DFT results

According to PBEsol, Pd randomly substituted for Rh in rhodium (Fm-3m, No. 225) (5.8 for every 100 atomic sites of the perfect crystal) has a density of 12.7 g/cm^3 and a volume change relative to the perfect crystal with the same number of lattice sites (uncertainty at least 0.5 percentage points) of 0.4 %.